At the transition-state theory on rev-vdW-DF2//r2SCAN+rVV10 level, the reaction Ru(tmm)(CO)3 → Ru(CO)3* + tmm* (Ru(tmm)(CO)3 = tricarbonyl(trimethylenemethane)ruthenium) at a full inhibitor layer of 1-octanethiol (bound by OctSH → C8H17S* + ½ H2; 6.1 per nm²), less one molecule per cell, on bare Cu(111) (1.48 nm² cell, gas at 10 Pa) (remark: not checked against measurements; from a constrained structure, not a true saddle; the final products' energy is unknown; the inhibitors move aside, over an unknown barrier; with estimated vibrations) shows a log₁₀ of the net reaction rate per surface site (s⁻¹) at 150 °C, side reactions ignored of -39.1, a log₁₀ of the net reaction rate per surface site (s⁻¹) at 250 °C, side reactions ignored of -31.7 and a log₁₀ of the net reaction rate per surface site (s⁻¹) at 350 °C, side reactions ignored of -26.6.

According to transition-state theory on HSE06-D3(BJ)//r2SCAN+rVV10, the reaction O-H* + HfCl4 → O-HfCl3* + HCl on hydroxylated (1̄11) surface of monoclinic ZrO₂, with 4.5 bridging OH groups per nm² (surface cell area 1.33 nm², p = 10 Pa) (remark: r2SCAN+rVV10 missed its lab check on sticking probabilities; a higher saddle may lie on the way; an unconfirmed saddle; includes a rearrangement of the surface; the saddle covers only part of the step; the saddle may be that of another motion; with estimated vibrations) has a log₁₀ of the net reaction rate per surface site (s⁻¹) at 150 °C, side reactions ignored of -1.8, a log₁₀ of the net reaction rate per surface site (s⁻¹) at 250 °C, side reactions ignored of 1.5, a log₁₀ of the net reaction rate per surface site (s⁻¹) at 350 °C, side reactions ignored of 3.6 and a log₁₀ of the net reaction rate per surface site (s⁻¹) at 450 °C, side reactions ignored of 4.0.

At the transition-state theory on optB88-vdW//r2SCAN+rVV10 level, the reaction F* + SiMe3(NMe2) → NMe2* + SiMe3F (SiMe3(NMe2) = (dimethylamino)trimethylsilane) on amorphous SiO₂ with 4.1 × 10¹⁴ F atoms/cm² (surface cell area 1.45 nm², p = 10 Pa) (remark: r2SCAN+rVV10 missed its lab check on sticking probabilities; one patch of a glass that a learned potential made; the slab has a lower form; with estimated vibrations) shows a log₁₀ of the net reaction rate per surface site (s⁻¹) at 150 °C, side reactions ignored of -8.3, a log₁₀ of the net reaction rate per surface site (s⁻¹) at 250 °C, side reactions ignored of -7.4, a log₁₀ of the net reaction rate per surface site (s⁻¹) at 350 °C, side reactions ignored of -6.7 and a log₁₀ of the net reaction rate per surface site (s⁻¹) at 450 °C, side reactions ignored of -6.2.

At the transition-state theory on rev-vdW-DF2//r2SCAN+rVV10 level, the reaction HfCl4 → HfCl3* + Cl* at a full inhibitor layer of acetic acid (bound by AcOH → C2H3O2* + ½ H2; 7.6 per nm²) on bare Ru(0001) (1.57 nm² cell, gas at 10 Pa) (remark: not checked against measurements; the inhibitors move aside, over an unknown barrier; the product can fall back, so it assumes a further step that takes 1 s; with estimated vibrations) shows a log₁₀ of the net reaction rate per surface site (s⁻¹) at 150 °C, side reactions ignored of -27.5, a log₁₀ of the net reaction rate per surface site (s⁻¹) at 250 °C, side reactions ignored of -24.8 and a log₁₀ of the net reaction rate per surface site (s⁻¹) at 350 °C, side reactions ignored of -22.9.